Calculated properties

Formula & System & Theory & Remark & Result \\
\hline
otherwise H-terminated Si(110) & band of the Si-Cl stretch of Cl bonded to Si (mixed with the motion of the slab's own bonds; one mode per cell) at the reacting site after the step SiHCl3(g) → SiHCl2* + Cl* (at two bonded surface atoms (bare Si and bare Si)), 1.3 nm² cell & DFT-PBEsol & not checked against measurements; the product may have lower forms & surface-normal component of the infrared intensity per cell 1.9 km/mol \\
low-cristobalite SiO$_2$(101) (single-silanol coverage: 4.9 nm⁻²) & band of the O-H stretch of hydrogen-bonded OH bonded to Si (the highest in wavenumber of 3 such; one mode per cell) at the reacting site after the step O-H* + Si(nPr)(OMe)3 → O-Si(nPr)(OMe)2* + MeOH, 1.6 nm² cell & DFT-PBEsol & not checked against measurements; the product may have lower forms; rough, from few k-points & infrared intensity per cell, sum of the two in-plane polarizations 700 km/mol \\